First-principles data

Task: estimate the LAK on r2SCAN geometries result for an O atom (bonded to 1 In and 2 Ga; 3.33 Å from the defect) at an O vacancy holding one H (charge -1; as H on metal; the missing O was bonded to 2 In and 1 Zn; nearest metals Zn at 1.7 Å, In at 1.7 Å, In at 2.3 Å, Zn at 3.2 Å and In at 3.3 Å) in low-density non-crystalline InGaZnO4 (mass density 5.53 g/cm³) (remark: such values missed their lab check; a learned potential made the glass; metals trap two of the electrons, and in HSE06 such forms are almost never as stable as charge +1).
Answer: quadrupole coupling C_Q of ¹⁷O 5.11 MHz

Q: What does r2SCAN give for an O atom (bonded to 3 Ga at 1.84 to 1.88 Å) in amorphous gallium zinc oxide with an atomic Ga:Zn ratio of 2:1 (no defects, quench #1) (remark: such values missed their lab check; a learned potential made the glass)?
A: The quadrupole coupling C_Q of ¹⁷O is 5.63 MHz and the field-gradient asymmetry η is 0.05.

Task: estimate the HSE06 on r2SCAN geometries result for an O atom (bonded to 2 In and 1 Ga; to 3 In and 1 Ga without the defect; 1.78 Å from the defect) at interstitial H (charge +1; as a hydroxyl; nearest metals In at 2.7 Å, In at 2.7 Å, In at 2.7 Å, Ga at 3.0 Å and In at 3.3 Å) in amorphous indium gallium oxide with an atomic In:Ga ratio of 1:1 (remark: such values missed their lab check; a learned potential made the glass).
Answer: quadrupole coupling C_Q of ¹⁷O 3.84 MHz

Task: estimate the r2SCAN result for an O atom (bonded to 3 Ga; to 4 Ga without the defect; 2.34 Å from the defect) at an O vacancy holding one H (charge +1; as H on metal; the missing O was bonded to 2 Ga and 2 Zn; nearest metals Ga at 1.9 Å, Zn at 2.0 Å, Zn at 2.3 Å, Ga at 2.4 Å and Ga at 3.2 Å) in amorphous gallium zinc oxide with an atomic Ga:Zn ratio of 5:1 (remark: such values missed their lab check; a learned potential made the glass).
Answer: quadrupole coupling C_Q of ¹⁷O 5.58 MHz and field-gradient asymmetry η 0.04

Task: estimate the r2SCAN with semicore states result for an O atom (bonded to 1 Ga and 2 Zn at 1.85 to 1.95 Å) in a-In–Ga–Zn–O with cation ratio In:Ga:Zn = 5:1:3 (no defects, quench #2) (remark: such values missed their lab check; a learned potential made the glass).
Answer: quadrupole coupling C_Q of ¹⁷O 4.49 MHz

Task: estimate the HSE06 on r2SCAN geometries result for an O atom (bonded to 3 In; 2.72 Å from the defect) at an O vacancy (charge 0; the missing O was bonded to 3 In and 1 Zn; nearest metals In at 1.7 Å, Zn at 1.8 Å, In at 2.2 Å, In at 3.0 Å and In at 3.3 Å) in amorphous indium zinc oxide with an atomic In:Zn ratio of 2:1 (remark: such values missed their lab check; a learned potential made the glass; it may ionize in a larger cell).
Answer: quadrupole coupling C_Q of ¹⁷O 3.54 MHz

Q: What does LAK on r2SCAN geometries give for an O atom (bonded to 4 In; 2.47 Å from the defect) at an O vacancy holding two H (charge 0; as two H on metals; the missing O was bonded to 3 In and 1 Zn; nearest metals Zn at 1.9 Å, In at 2.1 Å, In at 2.2 Å, In at 2.7 Å and Zn at 3.2 Å) in amorphous indium zinc oxide with an atomic In:Zn ratio of 1:1 (remark: such values missed their lab check; a learned potential made the glass)?
A: The quadrupole coupling C_Q of ¹⁷O is 3.96 MHz.

Q: What does HSE06 on r2SCAN geometries give for an O atom (bonded to 1 Ga and 2 Zn; 3.91 Å from the defect) at interstitial H (charge -1; as a hydroxyl; nearest metals Zn at 2.3 Å, Zn at 2.4 Å, Ga at 2.5 Å, Zn at 2.5 Å and Zn at 2.6 Å) in amorphous gallium zinc oxide with an atomic Ga:Zn ratio of 1:5 (remark: such values missed their lab check; a learned potential made the glass; it may ionize in a larger cell; metals trap two of the electrons, and in HSE06 such forms are almost never as stable as charge +1; includes a lasting rearrangement of the glass)?
A: The quadrupole coupling C_Q of ¹⁷O is 5.24 MHz.

Task: estimate the HSE06 on r2SCAN geometries result for an O atom (bonded to 2 In and 1 Ga; 3.02 Å from the defect) at interstitial H (charge -1; as a hydroxyl; nearest metals Zn at 2.5 Å, Zn at 2.6 Å, Ga at 2.9 Å, In at 3.4 Å and Ga at 3.5 Å) in a-In–Ga–Zn–O with cation ratio In:Ga:Zn = 1:1:2 (remark: such values missed their lab check; a learned potential made the glass; metals trap two of the electrons, and in HSE06 such forms are almost never as stable as charge +1).
Answer: quadrupole coupling C_Q of ¹⁷O 6.07 MHz

Task: estimate the LAK on r2SCAN geometries result for an O atom (bonded to 1 In, 1 Ga and 2 Zn; 3.48 Å from the defect) at an O vacancy holding one H (charge -1; as H on metal; the missing O was bonded to 2 In, 1 Ga and 1 Zn; nearest metals In at 2.0 Å, Zn at 2.0 Å, Ga at 2.5 Å, In at 2.6 Å and Zn at 3.1 Å) in a-In–Ga–Zn–O with cation ratio In:Ga:Zn = 1:3:6 (remark: such values missed their lab check; a learned potential made the glass; the structure isn't a minimum in HSE06; metals trap two of the electrons, and in HSE06 such forms are almost never as stable as charge +1; includes a lasting rearrangement of the glass; the sign means little, as η is near 1).
Answer: quadrupole coupling C_Q of ¹⁷O 1.22 MHz

Q: What does HSE06 on r2SCAN geometries give for an O atom (bonded to 3 In; 2.81 Å from the defect) at an O vacancy holding one H (charge +1; as H on metal; the missing O was bonded to 3 In; nearest metals In at 2.0 Å, In at 2.3 Å, In at 2.4 Å, In at 3.1 Å and In at 3.6 Å) in a-In–Ga–Zn–O with cation ratio In:Ga:Zn = 10:1:1 (remark: such values missed their lab check; a learned potential made the glass)?
A: The quadrupole coupling C_Q of ¹⁷O is 4.53 MHz.

Task: estimate the r2SCAN result for an O atom (bonded to 3 Ga; 3.01 Å from the defect) (the lower in coupling of 2 such) at an O vacancy holding two H (charge 0; as two H on metals; the missing O was bonded to 3 Ga; nearest metals Ga at 1.8 Å, Ga at 1.8 Å, Ga at 2.5 Å, Ga at 3.1 Å and Ga at 3.5 Å) in amorphous Ga2O3 (remark: such values missed their lab check; a learned potential made the glass).
Answer: quadrupole coupling C_Q of ¹⁷O 5.55 MHz and field-gradient asymmetry η 0.26